Simulation summary

1. orthorhombic TiMo6 (Fmmm), (010) in-plane biaxial strain of -2.4%, no out-of-plane cell relaxation: EAM (force field) strain energy 33.11 meV atom⁻¹, mean biaxial stress (tension positive) -14.81 GPa